DFT-PBEsol gives PtAgBi$_6$ (R$\bar{3}$, no. 148) a bulk modulus of 61 GPa. DFT-PBEsol gives Zr$_3$PdZn$_2$ (P4/mmm, no. 123) a bulk modulus of 128 GPa. PET-OMat-S (machine-learned potential) predicts that Co$_4$Pt$_4$Ni (I4/mmm, no. 139) has a bulk modulus of 177 GPa. MACE-MPA-0 (machine-learned potential) predicts that GdScO$_3$ (P2$_1$/m, no. 11) has a bulk modulus of 76 GPa.